Calculated properties

formula, space group, method, dissimilarity of the filled nickel d states to those of palladium [eV]
Ni2Si, "C2/m, No. 12", r2SCAN meta-GGA, 0.22